## Cu3Ag (Pmmn)
BEEF-vdW results
ΔH_f: 0.08 eV atom⁻¹